Simulation summary

## rutile MgF2 in P42/mnm, Si on F's site
r2SCAN with HSE06 band edges results
remark: an unsure finite-size correction; the host's gap may be too narrow
charge-state transition level (3+/2+) referenced to the VBM: 5.21 eV
charge-state transition level (3+/2+) under the CBM: 4.25 eV
charge-state transition level (2+/+) referenced to the VBM: 5.80 eV
charge-state transition level (2+/+) under the CBM: 3.67 eV

## silyl-transfer reaction ZrF4 + Si2H6 → Zr(SiH3)F3 + SiH3F in the gas phase
ωB97X-D3(BJ) results
change in entropy from reactants to products at 298 K and 1 bar: 20.3 J/(mol K)
zero-point energy difference (products minus reactants): 0.6 kJ/mol

## amorphous In-Ga-Zn-O (In:Ga:Zn = 10:1:1), In atom (bonded to 6 O; to 5 O without the defect; 3.85 Å from the defect) at an O vacancy holding one H (charge -1; as H on metal; the missing O was bonded to 3 In; nearest metals In at 2.1 Å, In at 2.2 Å, In at 2.3 Å, In at 2.6 Å and In at 3.6 Å)
r²SCAN results
remark: such values missed their lab check, which had only other elements; a learned potential made the glass; it may ionize in a larger cell; metals trap two of the electrons, and in HSE06 such forms are almost never as stable as charge +1
¹¹⁵In quadrupolar coupling constant C_Q: 194 MHz
asymmetry parameter of the nuclear quadrupole interaction: 0.63

## interstitial H in a stack of amorphous HfO2 between TaN(001) electrodes, 7.7 Å from the electrode's outer plane at interface 1, in the amorphous HfO2, 8.0×10¹³ per cm²
HSE results
remark: one site in one model; far spins add noise; only one void was searched; not checked against measurements
formation energy at the metal gate Fermi level, chemical potential from H2 molecules: 0.39 eV

## Ru(0001) (clean surface), inhibitor layer of C6H6 (bound by C6H6 → C6H6*), 1.57 nm² cell, 0.6 molecules per nm²
transition-state theory on optB88-vdW//r2SCAN+rVV10 results
remark: r2SCAN+rVV10 missed its lab check on layers' densities and losses
common logarithm of k_des in s⁻¹ for the molecularly adsorbed species leaving intact at 150 °C: -9.4
common logarithm of k_des in s⁻¹ for the molecularly adsorbed species leaving intact at 250 °C: -4.4
common logarithm of k_des in s⁻¹ for the molecularly adsorbed species leaving intact at 350 °C: -1.0
common logarithm of k_des in s⁻¹ for the molecularly adsorbed species leaving intact at 450 °C: 1.4

## ligand dissociation AlH2(N(CH3)3)* → AlH2* + N(CH3)3* on the Al/Sc-terminated (111) facet of Al3Sc
rev-vdW-DF2 results
remark: this method missed its lab check
reaction barrier measured from the adsorbed reactant: 0.64 eV

## bare Ru(0001) versus amorphous TiO2 with 4.1 OH per nm², initial uptake of tricarbonyl(trimethylenemethane)ruthenium after the inhibitor acetic acid (100 Pa; a layer with a one-molecule gap in each cell wherever it stays), precursor at 10 Pa
transition-state theory on rev-vdW-DF2//r2SCAN+rVV10 (no better than guessing on published processes) results
remark: this method missed its lab check on sticking probabilities; first steps on ideal surfaces, not a film's selectivity; one patch of a glass that a learned potential made; this approach missed its lab check on selectivity; uptake on Ru(0001) is rough
base-10 logarithm of the uptake rate on Ru(0001) relative to TiO2 at 150 °C: -16.4

## aniline adsorbed on bare In0.5Ga0.5As(110), coverage 0.69 per nm², intact
r2SCAN+rVV10 results
remark: the alloy is an ordered stand-in
net Bader charge of the adsorbate: 0.09 e
vacuum level shift upon adsorption: -0.72 eV

## Mo-doped ZnO (P63mc, 6.25% of Zn sites substituted, 2.6×10²¹ cm⁻³), periodic array of neutral dopants, at the undoped r2SCAN lattice, no spin-orbit coupling
HSE06 on r2SCAN geometries results
remark: not checked against measurements; its carriers are neither clearly free nor bound
Ω_cell × rms electron–dopant matrix element Mkk′ for k and k′ 0.60 Å⁻¹ apart at 1.05 eV from the band edge: 24 eV Å³

## isolated neutral Cr–Zr diatomic system, lowest electronic state found
scalar-relativistic r2SCAN results
highest occupied molecular orbital (HOMO) energy at r = 1.2 Å: -3.14 eV
highest occupied molecular orbital (HOMO) energy at r = 1.3 Å: -2.60 eV
highest occupied molecular orbital (HOMO) energy at r = 1.4 Å: -2.27 eV
highest occupied molecular orbital (HOMO) energy at r = 1.5 Å: -3.26 eV
highest occupied molecular orbital (HOMO) energy at r = 1.6 Å: -3.39 eV
highest occupied molecular orbital (HOMO) energy at r = 1.8 Å: -3.62 eV

## InGaZnO4 in P2/m, No. 10, N_i, with its cations ordered, net spin 0 μB at charge +3 and 1 μB at charge +2
r²SCAN results
remark: an unsure charge correction
mass-weighted atomic displacement between the relaxed +3 and +2 charge states: 3.15 amu^½ Å
largest single-atom relaxation between charge states +3 and +2: 0.14 Å

## amorphous SiO2 with 4.1 OH/nm², reaction Mo(CO)6 → Mo(CO)5* + CO at a full inhibitor layer of HCOOH (bound by HCOOH + OH* → CHO2* + H2O; 4.1 per nm²), 1.45 nm² cell
HSE06-D3(BJ)//r2SCAN+rVV10 results
remark: not checked against measurements; one patch of a glass that a learned potential made; the slab has a lower form
energy change of reaction from isolated reactants to adsorbed products: 0.57 eV

## W(110) (clean surface), reaction Mo(NtBu)2(NMe2)2 → Mo(NtBu)(NMe2)2* + NtBu* (Mo(NtBu)2(NMe2)2 = bis(tert-butylimido)bis(dimethylamido)molybdenum) at a full inhibitor layer of acetylacetone (enol) (bound by Hacac → C5H7O2* + ½ H2; 2.7 per nm²), less one molecule per cell,, 1.48 nm² cell, gas at 10 Pa
transition-state theory on r2SCAN+rVV10 results
remark: not checked against measurements; the inhibitors move aside, over an unknown barrier; with estimated vibrations
log10 of the pre-exponential factor for the reaction from the adsorbed state in s⁻¹ at 250 °C: 13.0
lg(k/s⁻¹) for the reaction starting from the adsorbed state, 250 °C: -2.8

## MoO(PhMe) adsorbed on Mo(110)
optB88-vdW//rev-vdW-DF2 results
remark: the same calculation in rev-vdW-DF2 missed its lab check
formation energy (reference phases: Mo(s), CH4(g), H2O(g), H2(g)): 3.76 eV

## F out-diffusion at the Al/Ir-terminated IrAl(110) surface, 2.0 F atoms/nm², from its most stable site 2.15 to 4.3 Å deep to that up to 2.15 Å deep
r2SCAN+rVV10 on rescaled rev-vdW-DF2 geometries results
remark: not checked against measurements
energy barrier for the entire pathway, neglecting zero-point vibrational energy: 0.00 eV

## gas-phase reaction AsH2(tBu) + NH3 → AsH2(NH2) + isobutane
transition-state theory on r2SCAN-D4//PBE0-D3(BJ) results
remark: not checked against measurements; the barrier from the reactants' complex may be much higher
base-10 logarithm of the per-molecule reaction rate in s⁻¹ at 200 °C and p(co-reactant) = 100 Pa: -24.7
base-10 logarithm of the per-molecule reaction rate in s⁻¹ at 300 °C and p(co-reactant) = 100 Pa: -19.9
base-10 logarithm of the per-molecule reaction rate in s⁻¹ at 400 °C and p(co-reactant) = 100 Pa: -16.6